Calculated properties

## B2 CoGa in Pm-3m
r2SCAN results
shear modulus: 93 GPa
E-modulus: 238 GPa

## BaO3Te (001) surface in P2_1/m
r2SCAN results
specific surface energy: 0.21 J/m^2

## CdCu2GeSe2Te2 in C2
r2SCAN results
shear modulus: 24 GPa
E-modulus: 62 GPa

## MgMo2O4 (magnesium molybdenum oxide) in Fd-3m, (100) face
r²SCAN+U+rVV10 results
remark: may be polar
specific surface energy: 2.10 J/m^2